Calculated properties

At the the RPA on the spins' coupling (on r2SCAN+U's orbitals) level, Fe1 H4 N1 O8 S2 (R3) (remark: too small to rank the orders) shows a RPA energy difference ΔE = E(AFM) − E(FM) of -2 meV per magnetic atom. According to r2SCAN+rVV10, Cu1 In1 Si1 Te4 (I-4) has an enthalpy of formation of -0.22 eV atom⁻¹. According to r2SCAN+U, orthorhombic LaFeO3 (100) has a γ_surf of 1.21 J/m². At the r2SCAN+rVV10 level, Cd4 Mn1 Te5 (I-4m2) shows a compression modulus of 43 GPa. At the DFT (r2SCAN) level, In1 S3 Sc1 (311) (Fddd) shows a γ_surf of 0.48 J/m². According to DFT (r2SCAN), Ba3 F2 In2 O5 (I4/mmm) has an enthalpy of formation of -2.79 eV atom⁻¹. At the DFT (r2SCAN) level, Ir2 Mn1 Ta1 (P4/mmm) shows an enthalpy of formation of -0.60 eV atom⁻¹. At the r2SCAN+rVV10 level, Ag1 Sb1 Te1 (210) (Pnma) shows a γ_surf of 0.42 J/m². According to DFT (PBEsol), V3 Zn1 (Cmmm) has a D_calc of 6.95 g cm⁻³, an energy above the lowest-energy combination of other phases of 5 meV/atom and a N(EF) of 0.88 per eV per atom. According to r2SCAN+rVV10, In4Ge3O12 (P-1) has a V/N of 11.2 Å³/atom. At the DFT (r2SCAN) level, Ge4 Mn12 N3 (P4/m) (remark: the magnetic order is undecided) shows a maximum local magnetic moment of 3.48 Bohr magnetons, a net magnetization of 0.00 T, an absolute spin polarisation at the Fermi level of 0.00 % and a FM stabilisation energy against the most favourable competing order of -177 meV per magnetic atom. According to r2SCAN+rVV10, Ac2 Mn1 O5 (Pnma) has a theoretical energy gap of 2.81 eV. At the r2SCAN, against HSE06's band edges level, O vacancy in MgCdO2 (R-3m) shows a donor depth below Ec of 0.65 eV and a deepest defect level measured from the nearest band edge of 0.88 eV. At the DFT (r2SCAN) level, Ir1 Si2 (Fm-3m) shows a V/N of 15.2 Å³/atom. According to r2SCANh, chalcopyrite-type LiPN2 has a theoretical energy gap of 5.10 eV. At the r2SCAN+rVV10 level, Na1 Rb1 S1 (P4/nmm) shows a shear modulus G of 13 GPa and a Young's modulus E of 34 GPa. According to DFT (PBEsol), Ag1 Hf5 Sn3 (11-22) (P6_3/mcm) has a γ_surf of 1.63 J/m². At the DFT (r2SCAN) level, Ir2 Sc1 Si2 (116) (I4/mmm) shows an electron work function of 4.38 eV. According to DFT (r2SCAN), Ge1 Li3 Mg5 Sb3 (R3m) has a critical strain at the ideal tensile strength of 13 % and a c-axis ideal tensile strength σ_ideal of 6.57 GPa. According to DFT (r2SCAN), BaThN2 (R-3m) has a theoretical energy gap of 0.30 eV. According to DFT (r2SCAN), Ga1 Sn3 Sr2 (P6_3/mmc) has a D_calc of 5.36 g cm⁻³, a cohesive energy of 3.26 eV atom⁻¹ and a N(EF) of 0.332 per eV per atom. At the DFT (r2SCAN) level, H6 Ni2 Th1 (11-21) (P6/mmm) (spin-restricted) shows an electron work function of 3.55 eV. According to the RPA on formation and cohesion (on r2SCAN's orbitals), Bi1 In1 S2 (P2_1/m) (remark: from fcc In) has an energy of formation from the elements within the RPA of -0.525 eV atom⁻¹. According to the RPA on formation and cohesion (on r2SCAN's orbitals), Ca1 In1 (I4/mmm) has a RPA cohesive energy of 2.46 eV atom⁻¹.